DFT results

Q: What does HISS give for Hf_Ga defect near the interface between amorphous HfO2 and the amorphous InGa3Zn2O8 beneath it (3.8 Å into the amorphous InGa3Zn2O8 from interface 1, at a site bonded to 5 O, Fermi level at the VBM of amorphous InGa3Zn2O8, against hcp Hf and α-Ga) (remark: one site in one model; a hybrid's energy for a metal is a doubtful reference; not checked against measurements)?
A: The formation energy (q = +1) is -8.29 eV.

Q: What does DFT-PBEsol give for the band of the bend of OH bonded to two Hf (the highest in wavenumber of 4 such; one mode per cell) at the reacting site after the step O-H* + Si(nPr)Cl3 → O-Si(nPr)Cl2* + HCl on hydroxylated (-111)-oriented monoclinic HfO2 surface with 2.3 × 10¹⁴ terminal and 2.3 × 10¹⁴ bridging OH per cm² (1.3 nm² supercell) (remark: such values missed their lab check in r2SCAN+rVV10; the product may have lower forms)?
A: The harmonic frequency is 1101 cm^-1.

Q: What does HSE06 on r2SCAN geometries give for an O atom (bonded to 1 Ga and 2 Zn; 3.06 Å from the defect) at interstitial H (charge -1; as a hydroxyl; nearest metals Ga at 2.3 Å, Zn at 2.4 Å, In at 2.9 Å, Zn at 3.1 Å and In at 3.3 Å) in a-InGaZnO (In:Ga:Zn = 2:1:2) (remark: such values missed their lab check; a learned potential made the glass; the structure isn't a minimum in HSE06; metals trap two of the electrons, and in HSE06 such forms are almost never as stable as charge +1; includes a lasting rearrangement of the glass)?
A: The ¹⁷O quadrupolar coupling constant C_Q is 4.17 MHz.

Q: What does HISS give for vanadium (V, which isn't a vacancy) on Sn's site in rutile SnO2 (space group P42/mnm) (net spin 1 μB at charge 0 and 2 μB at charge -1)?
A: The mass-weighted atomic displacement between the relaxed 0 and -1 charge states is 1.11 amu^½ Å and the largest atom displacement on changing charge state, 0/-1 is 0.09 Å.

Task: estimate the DFT-r2SCAN result for the (311) surface of CeO2 (space group Fm-3m) (fluorite-type structure, 16.4 Å slab, relaxed in the 1×1 cell, cut between atomic planes 0.82 Å apart, with O outermost on both sides, for the Ce atom 0.97 Å below the outermost atom) (remark: the clean faces are a reconstruction, which may need heat to form).
Answer: vertical shift from the bulk lattice site (positive towards the vacuum) 0.09 Å, lateral displacement relative to the bulk-terminated position 0.24 Å, Bader effective charge Q 2.34 e and closest Ce-O contact 2.121 Å

Q: What does HISS + transition-state theory with a kT/h prefactor give for a Ge dangling bond with two Ge and one Si back-bond near the SiO2/Si0.25Ge0.75(001) interface, the Si0.25Ge0.75 relaxed (0.5 Å into the Si0.25Ge0.75 from interface 2, total charge +1, reaction: Ge-H → bare Ge + H in a nearby bond) (remark: one path at one site in one model; more than one step, with one saddle converged; a carrier stays in the bands, so the reacting atoms have another charge; the same calculation in HSE06 missed its lab check)?
A: The log10 k_f (k_f in s⁻¹, ZPE-corrected) at 125 °C is -16.4, the log10 k_f (k_f in s⁻¹, ZPE-corrected) at 400 °C is -4.2, the zero-point-corrected log10 of the reverse reaction rate in s⁻¹ at 125 °C is 3.5 and the zero-point-corrected log10 of the reverse reaction rate in s⁻¹ at 400 °C is 7.6.

Q: What does DFT-r2SCAN give for a Zn atom (bonded to 4 O; 3.94 Å from the defect) at an O vacancy (charge +2; the missing O was bonded to 1 In and 3 Zn; nearest metals Zn at 2.2 Å, In at 2.3 Å, Zn at 2.3 Å, Zn at 2.9 Å and Zn at 3.7 Å) in a-InGaZnO (In:Ga:Zn = 5:1:6) (remark: such values missed their lab check; a learned potential made the glass; includes a lasting rearrangement of the glass)?
A: The QCC C_Q for Zn-67 is -19.5 MHz and the η_Q is 0.27.

Q: What does DFT-r2SCAN give for a Zn atom (bonded to 4 O; 3.47 Å from the defect) (the lower in coupling of 2 such) at an O vacancy holding one H (charge -1; as H on metal; the missing O was bonded to 2 Ga and 1 Zn; nearest metals Ga at 1.2 Å, Ga at 1.8 Å, Zn at 2.1 Å, Ga at 3.4 Å and Ga at 3.7 Å) in non-crystalline Ga-Zn oxide of metal composition Ga:Zn = 1:1 (remark: such values missed their lab check; a learned potential made the glass; metals trap two of the electrons; the sign means little, as η is near 1)?
A: The QCC C_Q for Zn-67 is -18.9 MHz and the η_Q is 0.99.

Q: What does r2SCAN ΔSCF on r2SCAN+rVV10 geometries give for an O atom (bonded to H and C, and to Ga of the surface; donating an H bond to O) of intact adsorbed MeOH on beta-Ga2O3 (010) (clean surface) (coverage 0.73 × 10¹⁴ cm⁻²) (remark: not checked against measurements; the surface is metastable, as it has a lower form)?
A: The O 1s core-electron binding energy shift (ΔCEBE) relative to O bonded to H and C in an isolated methanol molecule is -0.10 eV, the initial-state part of the O 1s shift (relative to O bonded to H and C in gaseous MeOH) is 2.17 eV and the final-state (screening) part of the O 1s shift (relative to O bonded to H and C in gaseous MeOH) is -2.27 eV.

Q: What does r2SCAN with HSE06 band edges + a polaron self-interaction correction give for barium replacing aluminum in GaAl3P4 (space group P-43m) (ordered alloy) (remark: this method missed its lab check on levels)?
A: The zero-phonon line for electron capture in charge state 0 is 1.12 eV, the Franck–Condon shift for electron capture at charge 0 is 0.20 eV, the ⟨ħω⟩ (e⁻ capture, initial q = 0) is 34 meV, the classical ΔE_b for nonradiative electron capture at charge 0 is 1.06 eV and the FWHM at 300 K of the luminescence from electron capture by a centre of charge 0 is 0.26 eV.

Q: What does RPBE//rev-vdW-DF2 give for the reaction MoCp2Cl2* → Mo(cyclo[CCHCHCHCH])CpCl2* + H* on Mo(110) precovered with 3.4 C2H5 per nm² (1.75 nm² surface supercell) (remark: an adsorbed state may be short-lived; it may split as it lands; further bonds break past the saddle)?
A: The transition-state energy relative to the adsorbed reactant is 0.45 eV.

Task: estimate the r2SCAN+rVV10 result for the etch step (*O)2SiF(OH) + HF(g) + NH3(g) → (*O)2SiF2 + H2O(g) + NH3(g) (HF replacing OH, with NH3 as the proton's relay) on amorphous SiO2 with 4.1 OH per nm² (at a site where one Si atom starts bonded to F at 1.59, O at 1.59, O at 1.61, O at 1.63 Å, 1.45 nm² cell) (remark: not checked against measurements; a proton is already shared or passed in the adsorbed state; one patch of a glass that a learned potential made; one site of one small amorphous model; the reference surface relaxed to a lower form; the surface is metastable, as it has a lower form).
Answer: initial-state coadsorption energy E_coads for both molecules (negative values indicate binding) -1.74 eV

Task: estimate the DFT-r2SCAN result for argon diffusing interstitially in IrAl (space group Pm-3m) (highest saddle point along the three-dimensional migration path, Ar adjacent to 4 Al and 2 Ir) (remark: the real crystal is probably full of vacancies, unlike this ideal one; rough, from a coarse k-mesh).
Answer: V_rel 30.9 Å^3

Q: What does DFT-r2SCAN give for fluorine in an interstitial position adjacent to beryllium replacing gallium in wurtzite GaN (space group P6_3mc) (ground-state configuration in each charge state) (remark: not checked against measurements)?
A: The P_min (q = 0), lowest principal value of the elastic dipole tensor P_ij (P > 0 for expansion) is -2.2 eV, the intermediate principal elastic dipole component, charge 0 (sign convention: positive = expansive) is -0.1 eV and the largest principal value of the elastic dipole tensor in charge state 0 (positive for lattice expansion) is 13.8 eV.

Task: estimate the LAK on r2SCAN geometries result for an O atom (of a hydroxyl; neighbours Zn at 2.04 Å (which has 4 O), Zn at 2.07 Å (4 O), In at 2.31 Å (6 O); H at 1.005 Å; 1.01 Å from the defect) at interstitial H (charge +1; as a hydroxyl; nearest metals Zn at 2.2 Å, Zn at 2.5 Å, In at 2.7 Å, In at 2.8 Å and Zn at 2.8 Å) in amorphous In-Zn oxide (In:Zn = 1:3) (remark: such values missed their lab check; a learned potential made the glass; the sign means little, as η is near 1).
Answer: ¹⁷O quadrupolar coupling constant C_Q -3.79 MHz and η_Q 0.80

Task: estimate the DD-PBE0 on HSE06 geometries result for fluorine replacing oxygen adjacent to boron replacing magnesium in periclase (MgO) (charge -1, spin 1/2, about Cs symmetry, nucleus: O with 1 B at 1.41 Å and 5 Mg at 2.01 to 2.42 Å, 1.41 Å from the atom with the most spin).
Answer: ¹⁷O A_iso -15.2 MHz, electron–nuclear dipolar coupling constant T for ¹⁷O (A∥ = A_iso + 2T) -15.2 MHz, ¹⁷O quadrupole coupling constant 3.28 MHz and net spin within the atom's Voronoi cell 0.084 electrons

Q: What does PBEsol ΔSCF on r2SCAN+rVV10 geometries give for a surface Rh atom (bonded to 9 Rh, and to Co of the adsorbate; level with the adsorbate-free surface's top heavy atom; one of 3 alike) beside the adsorbed product of the step Co(C5H5)(CO)* → Co(C5H5)* + CO* (earlier: CoCp(CO)2 dissociates at its bond to CO) on pristine Rh(111) (coverage 1.01 × 10¹⁴ cm⁻²) (remark: its lab check passed, but had no case like this; may be in another magnetic state; the product may have lower forms)?
A: The E_B(Rh 3d5/2) (E_F = 0, calibrated to one experimental line) is 306.95 eV and the Rh 3d5/2 BE shift from the substrate signal is -0.26 eV.

Task: estimate the DFT-r2SCAN result for germanium diffusing interstitially in NbSi2 (space group P6_222).
Answer: local magnetic moment on Ge in the transition state 0 μB, saddle-point relaxation volume 19.5 Å^3, closest Ge-Si contact in the saddle-point configuration 2.31 Å and closest Ge-Nb contact in the saddle-point configuration 2.52 Å

Task: estimate the HISS result for Ge on Si's site next to interstitial Cu in diamond cubic Si (space group Fd-3m) (net spin 0 μB at charge +1 and 1 μB at charge 0) (remark: depends on the cell's size; such values missed their lab check).
Answer: vertical optical emission energy, conduction band to defect, charge +1 before capture 0.08 eV, vertical photoionization energy for electron emission from charge state 0 0.09 eV, vertical transition energy for radiative hole capture, initial charge state 0 1.33 eV and vertical photoionisation energy for hole release from charge state +1 1.34 eV

Q: What does ωB97M-V//r2SCAN+rVV10 give for the reaction SiHCl3(g) + H* → SiHCl2* + HCl(g) (exchange with a surface group; the two bonds swap partners) at a surface Ge atom on H-covered Ge(001)-2×1 (2.56 nm² cell) (remark: not checked against measurements)?
A: The E_ads before reaction (negative = bound) is -0.42 eV, the reaction energy after desorption of the gaseous product, relative to the separated reactants is 0.39 eV, the product-complex energy relative to the separated reactants (products adsorbed, not yet desorbed) is 0.15 eV and the product desorption energy is 0.24 eV.

Q: What does DFT-r2SCAN give for an O atom (bonded to 1 In and 2 Ga; 2.86 Å from the defect) at interstitial H (charge -1; as a hydroxyl; nearest metals Ga at 2.2 Å, Zn at 2.4 Å, Zn at 2.5 Å, Ga at 2.5 Å and Zn at 2.6 Å) in a-InGaZnO (In:Ga:Zn = 1:2:1) (remark: not checked against measurements; a learned potential made the glass; metals trap two of the electrons, and in HSE06 such forms are almost never as stable as charge +1; includes a lasting rearrangement of the glass; without the cell's charged background, about 0.2 eV higher per unit of positive charge; with the core hole its sign may differ)?
A: The initial-state contribution to the O 1s binding energy shift from the average over O atoms in the defect-free film is 0.15 eV and the initial-state chemical shift of the O 1s XPS binding energy from the same atom's defect-free value is 0.16 eV.

Task: estimate the DFT-HSE06 result for antimony replacing nitrogen in w-AlN (charge -1, spin 1/2, about Cs symmetry, nucleus: Al with 4 N at 1.86 to 1.90 Å, 4.92 Å from the atom with the most spin, mean of 2 alike) (remark: the isotropic part lacks core polarization).
Answer: smallest-magnitude principal value of the ²⁷Al hyperfine tensor 39.5 MHz, ²⁷Al principal hyperfine constant A_ii (middle in magnitude) 39.6 MHz and largest-magnitude principal value of the ²⁷Al hyperfine tensor 44.2 MHz

Q: What does DD-PBE0 on HSE06 geometries give for tungsten replacing hafnium adjacent to aluminum replacing hafnium in HfZrO4 (space group Pc) (polar orthorhombic phase, Hf and Zr in alternate (001) planes, charge 0, spin 1/2, about C1 symmetry, nucleus: Hf with 7 O at 2.03 to 2.26 Å, 3.79 Å from the atom with the most spin) (remark: hardly checked against measurements for such a metal; the isotropic part lacks core polarization)?
A: The isotropic hyperfine coupling constant of ¹⁷⁷Hf is 3.33 MHz and the dipolar ¹⁷⁷Hf hyperfine coupling constant T (A∥ = a_iso + 2T) is 0.35 MHz.

Task: estimate the DFT-PBEsol result for S diffusion along the Σ7 (21-30)[0001] symmetric tilt grain boundary in hcp Ru (remark: the same calculation in r2SCAN missed its lab check).
Answer: E_seg relative to the most stable bulk Ru site (negative = bound) -2.49 eV